DFT results

Q: What does a mean-field microkinetic model on r²SCAN+rVV10//rev-vdW-DF2 (worse than guessing on published processes) give for thermal ALD of Ru on Ru(0001) from [RuCl2(CO)3]2, then (CH3)3CNH2 (doses: 10 Pa for 2 s then 100 Pa for 10 s, with 5 s purges) (remark: this model missed its lab check; the model has no sink for the precursor's carbon, so any that stays limits growth; unlimited, CVD-like growth from an endless supply of gas; the outcome rests on a by-product's vapour pressure, which is very unsure)?
A: The net Ru growth per cycle (400 °C) is 1.4 atoms/nm².